Computed values

Compound	Symmetry	System	Theory	Remark	Outward displacement from the bulk site [Å]	Lateral displacement from the bulk site [Å]	Bader charge [e]	Shortest S-Pb distance [Å]
lead sulfide	Fm-3m	(100) slab, slab thickness 17.9 Å, 1×1 surface unit cell, geometry optimized, interplanar distance at the cut 2.99 Å, mixed Pb/S termination on both faces, S at depth 0.07 Å from the uppermost atom	r2SCAN meta-GGA	may depend on the slab's thickness	-0.08	0.00	-1.06	2.754